First-principles data

Within GGA-PBE, K2FeCoSe4 [C2, no. 5] (biaxial ε∥ = -1.2%, (001) plane) is found to have a volume of 26.9 Å³ per atom. Within LDA, Hg5S3Te2 [I4/mmm] is found to have a density of states within about 0.2 eV of the Fermi level of 0.413 states/eV per atom. Within r²SCAN, ordered AlP0.5As0.5 [R3m, no. 160] (biaxial ε∥ = +1%, (0001) plane) is found to have an energy relative to the unstrained cell of 2.452 meV/atom and a mean in-plane stress, positive in tension of 1.822 GPa. Within PET-OMAD-S (machine-learned potential), NbSiC2 [P3m1, no. 156] (-2% [11-20] uniaxial strain) is found to have a volume of 12.0 Å³ per atom. CoPt2Ni [Pmmm] (-3% biaxial strain in the (001) plane) was studied in AM05, where its density of states within about 0.2 eV of the Fermi level equals 1.237 states/eV per atom, its mean Fermi velocity equals 3.040 10⁵ m/s, its spin polarisation near the Fermi level equals -34.41 % and its largest spin moment on one atom equals 1.768 μB. Mg5Se2Te3 [Cm] was studied in r²SCAN (remark: doubtful), where its hole mass (harmonic mean over directions) equals 0.550 m_e. Within GGA-PBEsol, ordered In0.5Al0.5N [P3m1, no. 156] (biaxial ε∥ = -2%, (11-20) plane) is found to have a lowest optical phonon at the zone centre (negative if imaginary) of 138.7 cm⁻¹. ZnSe2O5 [Pbcn, no. 60] was studied in HSE, where its computed smallest direct gap equals 4.295 eV. Within r²SCAN, an atomically thin sheet of WSeTe (+1% uniaxial strain along the shortest lattice vector) is found to have an ionization energy of 5.01 eV. A sheet of MoSSe (+3.6% uniaxial strain along a shortest lattice vector) was studied in GFN1-xTB (tight binding), where its lowest optical phonon at the zone centre (negative if imaginary) equals 166.8 cm⁻¹. Within PBE+D3(BJ), ordered PtReS3.5Se0.5 [P3m1, no. 156] is found to have a density of 8.201 g/cm³, a mean distance to the nearest neighbour of 2.422 Å, a lattice constant a of 3.296 Å, a lattice constant c of 22.95 Å and a mean distance from the Pt site to its 6 nearest neighbours of 2.423 Å. Within GGA-PBE, RuCo6 [Cmcm, no. 63] (remark: doubtful: it includes the strain energy of another functional's geometry) is found to have a formation energy of 0.36 eV per atom. AgInAsCl [P3m1, no. 156] (biaxial ε∥ = +1%, (0001) plane) was studied in r²SCAN, where its volume equals 28.4 Å³ per atom. Within HSE, IrCo3Si4 [R3, no. 146] (strained +1.5% in shear between [0001] and [1-100]) (remark: doubtful: the step to a band edge, which was taken from another method's bands, may not hold here) is found to have a computed band gap of 0.15 eV. Au3Ag2Sn [C2/m, no. 12] was studied in AM05, where its computed band gap equals 0.00 eV. Within GGA-PBE, SnSi2O6 [C2, no. 5] is found to have a volume of 14.8 Å³ per atom. Within AM05, HfGeO4 [I-4m2] is found to have a hole mass (harmonic mean over directions) of 3.711 m_e, a shear modulus (Hill average) of 61.30 GPa, a Young's modulus (Hill average) of 166.0 GPa, an elastic constant C11 of 335.6 GPa, an elastic constant C12 of 102.5 GPa and an elastic constant C13 of 141.7 GPa. 1T-ZrSe2 (at the lattice parameters of SnSe2) was studied in LDA, where its lowest optical phonon at the zone centre (negative if imaginary) equals 115.9 cm⁻¹. ordered W0.5Mo0.5O3 [Imma, no. 74] (biaxial ε∥ = +1.5%, (001) plane) was studied in r²SCAN, where its longest distance from W to its first shell of neighbours equals 1.921 Å and its strain normal to the (001) plane equals -1.380 %. HfTiSe4 [Cmmm] was studied in GGA-PBEsol, where its volume equals 23.6 Å³ per atom. CoAuZn2 [P4/mmm, no. 123] was studied in GGA-PBEsol, where its volume equals 13.3 Å³ per atom. Within EAM (force field), PtPdNi2 [C2/m, no. 12] (-2% [100] uniaxial strain) is found to have an energy relative to the unstrained cell of 3.330 meV/atom and a uniaxial stress, positive in tension of -4.203 GPa. Within GGA-PBE, Be3La2P4 [P-6m2, no. 187] (remark: doubtful) is found to have a shear modulus (Hill average) of 30.17 GPa, a Young's modulus (Hill average) of 78.62 GPa, an elastic constant C11 of 118.1 GPa, an elastic constant C12 of 58.79 GPa, an elastic constant C13 of 30.31 GPa and an elastic constant C33 of 125.2 GPa. YbC6 [P6_3/mmc, no. 194] (biaxial ε∥ = -0.75%, (0001) plane) was studied in PET-OMat-S (machine-learned potential), where its energy relative to the unstrained cell equals 2.829 meV/atom and its mean in-plane stress, positive in tension equals -6.177 GPa.